Computed values

[CHGNet 0.3.0+D3(BJ) (machine-learned potential)] In3 Na1 P2 Te2 [P-4m2], -3% biaxial strain in the (001) plane, other dimensions held: strain-induced change in total energy = 11.33 meV per atom, mean in-plane normal stress in the tension-positive convention = -2.042 GPa
[MACE-MPA-0+D3(BJ) (machine-learned potential)] Hf1 Mg1 O6 Sc1 Y1 [R3], -1.2% biaxial strain in the (0001) plane: strain-induced change in total energy = 3.552 meV per atom, mean in-plane normal stress in the tension-positive convention = -3.940 GPa
[r²SCAN] Ge2 Si1 Sn1 [P-4m2], -2.25% biaxial strain in the (001) plane, other dimensions held: strain-induced change in total energy = 13.54 meV per atom, mean in-plane normal stress in the tension-positive convention = -3.929 GPa
[vdW-DF2] strontium zirconium nitride (SrZrN2) [R-3m], +3.6% biaxial strain in the (0001) plane: strain-induced change in total energy = 38.72 meV per atom, mean in-plane normal stress in the tension-positive convention = 10.40 GPa
[LDA] TaAs [I41md], +3% shear strain between [001] and [110]: strain-induced change in total energy = 4.228 meV per atom, tangential stress = 2.768 GPa
[r²SCAN] zinc cadmium indium sulfide (Zn3Cd2In2S8) [F222], -3.6% biaxial strain in the (001) plane: strain-induced change in total energy = 14.07 meV per atom, mean in-plane normal stress in the tension-positive convention = -2.828 GPa
[PBEsol] francium rubidium hydride (Fr2RbH3) [I4/mmm], -3% biaxial strain in the (100) plane, other dimensions held: strain-induced change in total energy = 4.577 meV per atom, mean in-plane normal stress in the tension-positive convention = -0.871 GPa
[PET-OMat-S (machine-learned potential)] A15 Nb3Ge [Pm-3n], +3% uniaxial strain along [001], other dimensions held: strain-induced change in total energy = 11.03 meV per atom, axial stress under uniaxial loading (tensile positive) = 6.229 GPa